DFT results

ordered MoSi0.5Ge0.5 (Amm2, orthorhombic)
functional: HSE06 hybrid DFT
remark: doubtful
mean Fermi velocity: 3.684 10⁵ m/s

AgAl intermetallic (Cmcm, orthorhombic)
functional: HSE06 hybrid DFT
remark: doubtful
mean Fermi velocity: 12.74 10⁵ m/s

RuRhGa2 intermetallic (Fm-3m, cubic)
functional: HISS
remark: doubtful
mean Fermi velocity: 12.09 10⁵ m/s

InSn intermetallic (P4/mmm, tetragonal)
functional: HSE06 hybrid DFT
remark: doubtful
mean Fermi velocity: 12.44 10⁵ m/s

ordered In0.5Ga0.5As (Pmm2, orthorhombic)
functional: r2SCAN meta-GGA
remark: doubtful
mean Fermi velocity: 10.74 10⁵ m/s

YLaAgCu intermetallic (F-43m, cubic)
functional: r2SCAN+SOC
remark: doubtful
mean Fermi velocity: 4.040 10⁵ m/s

SnP3 (tin phosphide) (Pmm2, orthorhombic)
functional: r2SCAN meta-GGA
remark: doubtful
mean Fermi velocity: 5.498 10⁵ m/s

TiZn intermetallic (P4/nmm, tetragonal), in the TiAg lattice
functional: rMS-RPBEl
remark: doubtful
mean Fermi velocity: 2.668 10⁵ m/s